{"compound": "AlF4Ga3O4", "space_group": "P-6m2", "method": "HISS+SOC", "calculated band gap [eV]": 6.04}
{"compound": "Mo2RhV3", "space_group": "P4/mmm", "method": "HSEsol+SOC", "calculated band gap [eV]": 0.00}
{"compound": "KRhS2", "space_group": "P-3m1", "method": "r²SCAN", "calculated band gap [eV]": 1.37}
{"compound": "MgO8P2Pb", "space_group": "C2/m", "method": "WC", "calculated band gap [eV]": 1.10}